B3LYP-D4/C-PCM gives the intermediate in the aqueous cleavage of the Si-Si bond of SiH(SiH3)2-SiH3 (a cluster model of silicon) by HF with H3O⁺ (3 further explicit waters, etchant at 1 mol/L, its parts already together, associative path; at this point: adduct) a r(Si–Si_leaving) of 2.516 Å, a Si–F bond distance (new bond) of 1.784 Å and a new bond–leaving group bond angle of 173 deg.
rev-vdW-DF2 gives the Mo(110) slab with a single Rh-for-Mo substitution at 2.1 Å depth a height h of Rh above the top atoms of the bare surface of -2.18 Å, an off-site relaxation distance of rhodium of 0.06 Å, a d_min(Rh–Mo) of 2.73 Å, a Bader effective charge of Rh of -0.82 e and a maximum host-atom displacement of 0.11 Å.
r2SCAN+rVV10 gives the reaction P-O + HF → P-F + H-O of one molecule with one P-O bond in borophosphosilicate glass with three B and two P to 14 Si (modelled as Si28B6P4O75) (at one 1.57 Å bond picked as typical, with the attacked P bonded to 4 O, and the leaving O to 1 P and 1 Si at an angle of 134° to the bond, in the product) (remark: the glass is a bond-switching model) a separation between the P under attack and the departing O of 2.99 Å, a distance from the molecule-derived F to the attacked P site of 1.55 Å, a F–H distance (F from the molecule, H the transferred atom) of 4.13 Å and a distance between the leaving O and the transferred H of 0.97 Å.
r2SCAN+rVV10 predicts that MoO2Cl2 on Si(100)-(2×1) with each dimer atom capped by a single F (undissociated, 0.85 molecules/nm²) (remark: a bond of the surface opens) has a slab deformation energy of 1.67 eV, an E_def(adsorbate) of 1.91 eV, an interaction energy of adsorbate and substrate frozen in their adsorbed geometries of -4.43 eV, a ΔE_c,nl on adsorption (nonlocal dispersion term) of -0.41 eV, a change in zero-point vibrational energy on adsorption of 0.02 eV and a maximum adsorbate vibrational wavenumber (harmonic approximation) of 1035 cm⁻¹.
r2SCAN on HSE06 geometries predicts that Mg-site B in rock salt MgO (spin-1/2 defect with charge 0 in a roughly C_3v configuration) has a total boron spin population of 0.66 electrons, a total magnesium spin population of 0.06 electrons and a total oxygen spin population of 0.28 electrons.
PBE0-D3(BJ) gives gaseous IrCp(cod) (cod: 1,5-cyclooctadiene) a shortest centre–ligand Ir–C bond length of 2.091 Å, a longest Ir–C distance from central atom to ligand of 2.273 Å, a q(Ir) of the central atom, IAO of 0.82 e and a Bader partial charge on the Ir centre of 0.56 e.
r2SCAN-D4//ωB97X-D3(BJ) predicts that gaseous BCl2(StBu) (name: (tert-butanethiolato)dichloroborane) (remark: not checked against measurements) has a first vertical ionization energy of 9.36 eV, an IE_ad of 8.90 eV, an adiabatic EA of 0.45 eV and a VDE of the anion of 1.51 eV.
r2SCAN+rVV10 gives the reaction Si-CH3 + H2O → Si-OH + CH4 of one molecule with one Si-CH3 bond in organosilicate glass (SiCOH) with one methyl group to each Si (modelled as Si22C22O33H66) (at one 1.84 Å bond picked as typical, with the attacked Si bonded to 3 O and 1 C, and the leaving C to 3 H and 1 Si at angles of 109°, 112° and 112° to the bond) (remark: this method missed its lab check on reaction energies; the glass is a bond-switching model) a change in Gibbs free energy for reaction plus byproduct release to the gas at 1 bar per gaseous species and 25 °C of -1.15 eV, a change in Gibbs free energy for reaction plus byproduct release to the gas at 1 bar per gaseous species and 400 °C of -1.09 eV and a change in Gibbs free energy for reaction plus byproduct release to the gas at 1 bar per gaseous species and 900 °C of -0.99 eV.
CCSD(T)//PBE0-D3(BJ) gives the gas-phase reaction ZnCl(NHtBu) → ZnCl(NH2) + Me2C=CH2 (remark: not checked against measurements) a reaction enthalpy at 298 K of 69.9 kJ mol⁻¹.
r2SCAN + transition-state theory predicts that an O vacancy in amorphous Ga-Zn oxide (Ga:Zn = 2:1) (168-atom sample no. 1) (remark: a learned potential made the glass; not checked against measurements) has a log10(D [cm²/s]) (q = +2, T = 100 °C) of -27.1, a log10(D [cm²/s]) (q = +2, T = 200 °C) of -21.7, a log10(D [cm²/s]) (q = +2, T = 300 °C) of -18.1 and a log10(D [cm²/s]) (q = +2, T = 400 °C) of -15.6.
transition-state theory with Eckart tunneling on PW6B95-D3(BJ)//ωB97X-D3(BJ) predicts that the gas-phase reaction Hf(CH3O)3Cp + Si(NH2)4 → Hf(NHSi(NH2)3)(CH3O)2Cp + CH3OH (second reactant: a molecular model of an amino group; surface modeled: silicon nitride) (remark: not checked against measurements; another of the model's groups binds in the highest saddle, which may lie too low; overstated, as the saddle lies below the reactants) has a base-10 logarithm of the limiting high-pressure rate constant k_∞ in cm³ molecule⁻¹ s⁻¹ at 100 °C of -17.5, a base-10 logarithm of the limiting high-pressure rate constant k_∞ in cm³ molecule⁻¹ s⁻¹ at 200 °C of -17.4, a base-10 logarithm of the limiting high-pressure rate constant k_∞ in cm³ molecule⁻¹ s⁻¹ at 300 °C of -17.2 and a base-10 logarithm of the limiting high-pressure rate constant k_∞ in cm³ molecule⁻¹ s⁻¹ at 400 °C of -17.1.
rev-vdW-DF2 on r2SCAN+rVV10 geometries predicts that the reaction B-N + NH3 → B-NH2 + H-N of one molecule with one B-N bond in sp²-bonded amorphous phase of BN (for one representative 1.47 Å B–N bond, attacked B coordinated by 3 N, leaving N by 3 B, at 110° and 122° to the breaking bond) (remark: the same calculation in r2SCAN+rVV10 missed its lab check on reaction energies; the glass is a bond-switching model; other bonds change too; the attacked bond doesn't fully break) has a net reaction energy E_rxn (reference: molecule in vacuum and empty glass matrix, negative values favorable) of 0.24 eV.
RPBE on r2SCAN geometries gives Ag interstitial migration in Ta in No. 229 (remark: not checked against measurements) a highest saddle-point energy along the Ag diffusion path relative to bulk Ag of 5.32 eV.
optB88-vdW//rev-vdW-DF2 gives TaF3_ad on N-term. ε-TaN(10-11) (remark: the same calculation in rev-vdW-DF2 missed its lab check) an E_ads (negative if bound) of -4.89 eV and an E_f [reference phases: Ta(s), HF(g), H2(g)] of -5.85 eV.
HSE06 on r2SCAN+rVV10 geometries predicts that a slab model of the cubic ZrO2 (111) surface (Fm-3m, free-standing, 2 cation layers) (bare slab, symmetry preserved) (remark: not checked against measurements) has a parent-crystal ΔE vs. bulk monoclinic (P21/c) of 169.9 meV per cation.
RPBE on rescaled rev-vdW-DF2 geometries predicts that S in place of one Ru atom 0.8 Å below the stepped Ru(10-15) surface (S relaxes off the site) (remark: the same calculation in rev-vdW-DF2 missed its lab check on pure metals; metastable, as the impurity lies lower away from the site) has a S-for-Ru substitutional energy with μ(S) = E(H2S, gas) − E(H2, gas) and μ(Ru) = E(solid Ru) per atom of -0.13 eV and an energy of segregation from the corresponding site 3.9 Å deep to this site (negative if favorable) of -2.39 eV.
HISS gives an O vacancy in amorphous InGaZnO4 of low density (5.24 g/cm³) (168-atom sample no. 2) (remark: a learned potential made the glass; not checked against measurements) a depth of the thermodynamic transition level ε(+2/0) below the CBM, using the most stable site for each charge of 0.37 eV.
TASK gives a Ga vacancy near the interface of Al2O3 on GaN(0001) (1.6-Å depth in GaN relative to interface 2, (000-1) (N-polar) GaN face adjoining Al2O3, bonded to 4 N atoms) (remark: one site in one model; the defect moves or rebonds away from this site; the same calculation in HSE06 missed its lab check) an E_t − E_v (+3/+2), GaN of 0.50 eV and an E_t − E_v (+2/-1), GaN of 0.80 eV.
ωB97M-V without VV10//ωB97X-D3(BJ) gives gaseous Ru(CO)4(NMe3) (name: tetracarbonyl(trimethylamine)ruthenium) an electric dipole moment of 5.10 D.
HSE gives Y-site Ta in trigonal YOF (remark: spin-orbit coupling matters here, and is left out; less sure for a partly filled d or f shell; the carriers may be the host's own; a charge may not be stable; the host's gap may be too narrow) a (0/−2) CTL above the VBM of 6.04 eV, a (0/−2) CTL below the CBM of 0.59 eV, a (−2/−3) CTL above the VBM of 6.29 eV and a (−2/−3) CTL below the CBM of 0.34 eV.
r²SCAN gives CoSi in No. 198 (remark: not checked against measurements) a bulk Sharvin conductance per unit area in the [001] direction at 300 K of 0.0657 ×10¹⁵ S/m².
r²SCAN gives an O atom (bonded to 3 Zr at 2.03 to 2.18 Å; 4.3 Å into the monoclinic ZrO2(010) from the electrode's outer plane) in a stack of monoclinic ZrO2(010) between TiN(001) electrodes (remark: one small model of the interface; the stack has a lower, rebuilt form; the stack's own moments are left out) an O Bader charge (ground state) of -1.29 e.
r²SCAN predicts that the Al adatom on Al-terminated D513 Ni2Al3(10-10) (unreconstructed surface, lowest-energy termination) (remark: not checked against measurements) has an effective formation energy at 300 °C relative to the stoichiometric bulk crystal of 0.23 eV.
PBE0-D3(BJ)//ωB97X-D3(BJ) predicts that the gas-phase ion-pair formation e⁻ + MoMeCl5 → MoMeCl4⁺ (rearranged) + Cl⁻ + e⁻ (remark: not checked against measurements) has a thermodynamic threshold (T = 0 K) of 5.79 eV.
ωB97M-V//ωB97X-D3(BJ) gives the gas-phase dissociation Hf(iPr)(OMe)3⁺ → Hf(iPr)(OMe)2⁺ (rearranged) + OCH3 (remark: not checked against measurements) a fragmentation energy at 0 K of 3.56 eV.
r2SCAN on r2SCAN+rVV10 geometries gives a Hf atom (bonded to 4 N, and to 2 F of the surface) of intact adsorbed Hf(NMe2)4 on fluorinated (-111) facet of m-HfO2 (θ_F = 18.3 nm⁻²) (surface coverage 0.76 nm⁻²) (remark: the surface is metastable, as it has a lower form; a bond of the surface opens) a Hf Bader charge (ground state) of 2.41 e, a final-state Bader charge of Hf, including the core-hole charge of 2.41 e and a change in adsorbate Bader electron population from the ground state to the core-hole state (overestimates electron transfer) of 0.19.
ωB97X-D3(BJ) gives gaseous WF(NH2)⁺ (quartet, cation of: amidofluorotungsten) a Hirshfeld atomic charge of W of 0.96 e, a Hirshfeld atomic charge of F of -0.12 e, a Hirshfeld partial charge on the amido ligand of 0.16 e, a net Hirshfeld spin population at the W site of 2.95, a net Hirshfeld spin population at the F site of 0.05 and a Hirshfeld spin density on the amido ligand of 0.00.
r2SCAN with semicore states predicts that an O atom (bonded to 3 Ga at 1.81 to 2.03 Å) in Ga2O3 in the amorphous phase (defect-free, melt-quenched sample 3) (remark: such values missed their lab check; a learned potential made the glass) has a ¹⁷O NMR quadrupolar coupling parameter C_Q of 4.76 MHz.
r²SCAN gives Ce-substituted Pca2₁ HfO2, 37.5% of cation sites (cell and ions relaxed to zero stress, single Hf20Ce12O64 SQS cell) (remark: not checked against measurements; the polar phase is strongly distorted) an average ion-clamped dielectric constant ε_∞ of 5.54.
HSE06-D3(BJ)//r2SCAN+rVV10 gives the reaction Al* + 3 F* + 3 Hacac(g) → Al vacancy + Al(acac)3(g) + 3 HF(g) at a top Al atom (originally bonded to 3 F and 3 O) on fluorine-passivated α-Al2O3(0001) with 10.2 fluorine atoms per nm² (rebuilt surface structure, A_cell = 1.37 nm²) (remark: r2SCAN+rVV10 missed its lab check on which materials etch; the starting site has a lower form; the surface has many rebuilt forms, and lower ones may exist) a net reaction energy per atom removed of 3.36 eV.
r2SCAN-D4/SMD//B3LYP-D4 gives the aqueous cleavage of the Si-O bond of Si(OH)2-O in the ring Si(OH)2O(SiH2O)3 (a cluster model of SiO2) by HF2⁻ (3 added explicit waters, c(etchant) = 1 mol/L, along the associative path) (remark: this method missed its lab check; the change with temperature is unreliable) a log10 of the per-bond transition state theory rate in s⁻¹ at 80 °C in 1 M etchant of 5.7.
rev-vdW-DF2//r2SCAN+rVV10 gives an inhibitor layer of pentanenitrile (bound by BuCN → C5H8N* + ½ H2) on bare (100) face of TiN (1.78 nm² of surface per supercell) (remark: r2SCAN+rVV10 missed its lab check on layers' densities and losses) a saturation coverage, until sites run out or further molecules gain over 0.5 eV less than the first of 2.8 molecules per nm².